Calculations on a neutral aluminum vacancy in tetragonal AlCo2Ta2Sb (space group No. 122) (24-atom cell, from the pure elements) with DFT-r2SCAN yield a formation energy E_f of 5.30 eV.
Calculations on a neutral cobalt vacancy in hexagonal Co3CaB2 (space group No. 191) (36-atom cell, from the pure elements) with DFT-HSE06 (remark: doubtful: it includes the strain energy of another functional's geometry) yield a formation energy E_f of 2.36 eV.
Calculations on a neutral Cu-on-Pt antisite (site 3 of 4) in WPt9Cu2 (space group P4/mmm) (48-atom cell, from the pure elements) with DFT-PBEsol yield a formation energy E_f of 0.06 eV.
Calculations on neutral antisite lanthanum on the magnesium sublattice in tetragonal YLa2Mg (space group No. 99) (32-atom cell, from the pure elements) with DFT-HSE06 (remark: doubtful: it includes the strain energy of another functional's geometry) yield a formation energy E_f of 0.82 eV.
Calculations on a neutral titanium vacancy (site 3 of 4) in monoclinic Ti6Hf2C5 (space group No. 8) (26-atom cell, from the pure elements) with r2SCAN+SOC (remark: doubtful: it includes the strain energy of another functional's geometry) yield a formation energy E_f of 6.03 eV.
Calculations on a neutral nickel vacancy in tetragonal NiCoZr4 (space group No. 97) (24-atom cell, from the pure elements) with DFT-PBEsol yield a formation energy E_f of 2.16 eV.
Calculations on a neutral S vacancy (site 1 of 5) in MgZn5S5Se (space group P3m1) (36-atom cell, from the pure elements) with DFT-r2SCAN yield a formation energy E_f of 4.15 eV.
With r2SCAN+rVV10, we obtain for a neutral O vacancy (site 1 of 4) in Fe2P2O7 (space group P21/c) (44-atom cell, from the pure elements) a formation energy E_f of 4.16 eV.
Calculations on neutral antisite nitrogen on the phosphorus sublattice (site 2 of 2) in rhombohedral In3N2P (space group No. 146) (24-atom cell, from the pure elements) with DFT-PBEsol yield a formation energy E_f of -0.17 eV.
Calculations on a neutral Si vacancy (site 7 of 8) in HfTiNi2Si8 (space group P1) (36-atom cell, from the pure elements) with DFT-r2SCAN yield a formation energy E_f of 1.27 eV.
Calculations on a neutral tellurium vacancy (next to 3 Cd and 1 Zn) in orthorhombic ZnCd3STe3 (space group No. 38) (32-atom cell, from the pure elements) with r2SCAN+SOC (remark: doubtful: it includes the strain energy of another functional's geometry) yield a formation energy E_f of 1.90 eV.
With DFT-HSE06, we obtain for a neutral interstitial carbon atom in tetragonal Sn2Zr3Sc (space group No. 115) (24-atom cell, from the pure elements) (remark: doubtful: it includes the strain energy of another functional's geometry) a formation energy E_f of -0.98 eV.